compound	symmetry	theory	cross-section at the first peak of the N K edge by the Bethe-Salpeter equation [Mb]
trifluoramine oxide	Pnma	the Bethe-Salpeter equation for an X-ray absorption spectrum (on r²SCAN's bands)	18.87
SiN2S2O8F6	C2/m	the Bethe-Salpeter equation for an X-ray absorption spectrum (on r²SCAN's bands)	15.52